| Compound | Functional | Remark | Result |
|---|---|---|---|
| amorphous 38.9In2O3·36.1SnO2·25SiO2 | DFT (r2SCAN) | a learned potential made the glass | static dielectric constant 13.2 |
| amorphous 34.6Al2O3·52.9HfO2·12.5La2O3 | DFT (r2SCAN) | a learned potential made the glass | static dielectric constant 14.7 |
| a-Si95N5 (density 2.297 g/cm³) | r2SCAN with HSE06's shift | a learned potential made the glass; this method failed a lab check: refractive index | refractive index at 633 nm 4.263 |
| amorphous 60.9SnO2·8.7Al2O3·17.4ZnO·13HfO2 | DFT (r2SCAN) | a learned potential made the glass | static dielectric constant 15.0 |
| amorphous 59.3ZnO·34.9SnO2·5.8Al2O3 | r2SCAN+rVV10 | a learned potential made the glass | density 5.766 g/cm³; Young's modulus 118 GPa; mean coordination of the cations 4.87; mean bond length 2.003 Å; formation energy -1.84 eV/atom |
| amorphous 56.4Al2O3·25.5Nb2O5·18.2HfO2 | DFT (r2SCAN) | a learned potential made the glass | static dielectric constant 12.9 |
| amorphous 48.6Al2O3·34.9La2O3·16.5ZrO2 | DFT (r2SCAN) | a learned potential made the glass | static dielectric constant 15.7 |
| amorphous 32.3In2O3·29Ga2O3·38.7ZnO | r2SCAN+rVV10 | a learned potential made the glass | density 6.025 g/cm³; Young's modulus 106 GPa; mean coordination of the cations 4.92; mean bond length 2.035 Å; formation energy -1.81 eV/atom |
| amorphous 72SnO2·28SiO2 | r2SCAN with HSE06's shift | a learned potential made the glass | refractive index at 633 nm 1.862 |
| amorphous 36.9ZrO2·30.2HfO2·11.7Y2O3·21.2TiO2 | DFT (r2SCAN) | a learned potential made the glass | static dielectric constant 21.1 |
| amorphous Fe60Y9B31 alloy | DFT (r2SCAN) | a learned potential made the glass | density 6.559 g/cm³; mean coordination 11.5; mean bond length 2.486 Å; formation energy -0.0540 eV/atom |
| amorphous Hf51Al23Si21Ta5 oxide | r2SCAN with HSE06's shift | a learned potential made the glass | calculated Tauc gap 5.51 eV; refractive index at 633 nm 1.878 |
| a-Si14Se42S44 | r2SCAN with HSE06's shift | a learned potential made the glass; this method failed a lab check: Tauc gap, between like materials | calculated Tauc gap 1.92 eV |
| amorphous 91.3GeO2·8.7Al2O3 | r2SCAN+rVV10 | a learned potential made the glass | density 3.645 g/cm³; Young's modulus 52.6 GPa; mean coordination of the cations 4.13; mean bond length 1.756 Å; formation energy -1.90 eV/atom |
| a-As25Se75 | DFT (r2SCAN) | a learned potential made the glass | static dielectric constant 9.41 |
| a-Si28B46N6H20 (density 1.614 g/cm³) | r2SCAN+rVV10 | a learned potential made the glass | Young's modulus 63.9 GPa; mean coordination 4.83; mean bond length 1.928 Å; formation energy 0.0840 eV/atom; pressure -1.2 GPa |